Calculated properties

PBEsol run on thallium hexafluoroantimonate (R3̄, No. 148) finished: elastic Debye temperature θD = 156.4 K
PBEsol run on Hf3MoCo2Ge3 (Amm2) finished: elastic Debye temperature θD = 379.3 K
PBEsol run on TiTa (Pmmn), on the lattice of TiMo finished: elastic Debye temperature θD = 245.9 K
r2SCAN run on LuInSe2 (R-3m) finished: elastic Debye temperature θD = 208.5 K
PBEsol run on Pt₂GaSn (Fdd2, No. 43) finished: elastic Debye temperature θD = 230.4 K
PBEsol run on BiTlF₆ (R3̄, No. 148) (remark: doubtful: it relaxed to a cell whose proportions differ from the given one's by over 8%) finished: elastic Debye temperature θD = 159.4 K
PBEsol run on Ni₃Li (Pmm2, No. 25) finished: elastic Debye temperature θD = 452.0 K
PET-MAD-S 1.6 (machine-learned potential) run on ordered In₁.₅Ga₀.₅NAs (Pmm2, No. 25) finished: elastic Debye temperature θD = 300.7 K
PBEsol run on ZnBe2S2Se (C222) finished: elastic Debye temperature θD = 489.2 K
PET-OMAD-S (machine-learned potential) run on TaRh (Pmma, No. 51) finished: elastic Debye temperature θD = 301.1 K
SevenNet-l3i5 (machine-learned potential) run on LuIn2 (P6/mmm) finished: elastic Debye temperature θD = 110.1 K
r2SCAN run on Ag₃AuO₆ (P1, No. 1) finished: elastic Debye temperature θD = 315.7 K
PBEsol run on Ti2CdCl4 (C2/m), on the lattice of Ti2CdBr4 finished: elastic Debye temperature θD = 174.2 K
r2SCAN run on ZrCo₅ (Cmmm, No. 65) (remark: doubtful) finished: elastic Debye temperature θD = 415.5 K
PBEsol run on SnSi₅ (R32, No. 155) finished: elastic Debye temperature θD = 465.2 K
HSE06 run on CdPtPd₂ (P4/mmm, No. 123) finished: elastic Debye temperature θD = 231.1 K
PBEsol run on ordered Sc₀.₂₅In₀.₂₅Al₀.₅N (C2/m, No. 12) finished: elastic Debye temperature θD = 780.4 K
r2SCAN run on SrIrRu (Imma, No. 74) finished: elastic Debye temperature θD = 234.0 K
r2SCAN run on LuGe₃ (Cmcm, No. 63) finished: elastic Debye temperature θD = 331.8 K
PBEsol run on CdHfN₂ (P3m1, No. 156) finished: elastic Debye temperature θD = 356.1 K
r2SCAN run on Ir2Ga5 (C2/c) finished: elastic Debye temperature θD = 333.8 K
PBEsol run on Cs₂Rb₂KCuSb₂ (R3̄m, No. 166) finished: elastic Debye temperature θD = 115.9 K
r2SCAN run on Nb2TaSiGe5 (C2) finished: elastic Debye temperature θD = 487.0 K
PET-OMAD-S (machine-learned potential) run on SrSnS₂ (R3̄m, No. 166) finished: elastic Debye temperature θD = 293.3 K
rev-vdW-DF2 run on IrSnSe₄ (P2/m, No. 10) finished: elastic Debye temperature θD = 229.0 K
r2SCAN run on magnesium tin nitride (R3̄m, No. 166) finished: elastic Debye temperature θD = 667.3 K
r2SCAN run on ZrMo5 (Cmmm) finished: elastic Debye temperature θD = 422.1 K
r2SCAN run on Sr₃Lu₂O₅Te (P4/mmm, No. 123) finished: elastic Debye temperature θD = 299.9 K
PBEsol run on ordered Co₃Al₀.₅Ga₀.₅Si₂ (P6/mmm, No. 191) finished: elastic Debye temperature θD = 603.3 K
r2SCAN run on CuH₂OCl (Pmma, No. 51) finished: elastic Debye temperature θD = 193.3 K
PET-OMat-S (machine-learned potential) run on CaSnS₂ (P4/mmm, No. 123) finished: elastic Debye temperature θD = 323.7 K
PBEsol run on GaBPAs (Pmm2, No. 25) finished: elastic Debye temperature θD = 515.4 K